{"formula": "orthorhombic Fe3PtNi2", "sg": "Cmmm", "xc": "SevenNet-0 (machine-learned potential)", "remark": "without LO-TO splitting", "highest-frequency Γ mode without LO–TO splitting [cm-1]": 234}
{"formula": "rhombohedral LiMnS2", "sg": "R-3m", "xc": "MACE-MPA-0 (machine-learned potential)", "remark": "not the ground state; without LO-TO splitting", "highest-frequency Γ mode without LO–TO splitting [cm-1]": 284}